Simulation summary

an O vacancy near the interface of GeO2 on Ge(001), 0.4 Å into the amorphous GeO2 from interface 1 by HISS (remark: one site in one model; one charge is only metastable; the same calculation in HSE06 missed its lab check) => energy of the +2/+1 charge transition level above the valence-band maximum of germanium -0.08 eV, energy of the +2/0 charge transition level above the valence-band maximum of germanium -0.14 eV, energy of the +1/0 charge transition level above the valence-band maximum of germanium -0.21 eV, energy of the 0/-1 charge transition level above the valence-band maximum of germanium 1.40 eV, energy of the 0/-2 charge transition level above the valence-band maximum of germanium 1.05 eV
interstitial H near the Ge(001)/Al2O3 interface, 0.3 Å into the Ge from interface 2, the lower (001) face of Ge against Al2O3, bonded to 1 O at charge +1, bonded to 1 O at charge -1 by r²SCAN (remark: one site in one model; one charge is only metastable; its rebonding leaves an atom further out short of a bond; the same calculation in HSE06 missed its lab check) => energy of the +1/0 charge transition level above the valence-band maximum of germanium 1.90 eV
a Ge vacancy near the interface of HfO2 on Ge(001), 7.5 Å into the Ge from interface 1, the upper (001) face of Ge against HfO2, at a site bonded to 4 Ge by TASK (remark: one site in one model; one charge is only metastable; not converged with the cell's size; an unsure charge correction; the same calculation in HSE06 missed its lab check) => energy of the -3/-4 charge transition level above the valence-band maximum of germanium 1.05 eV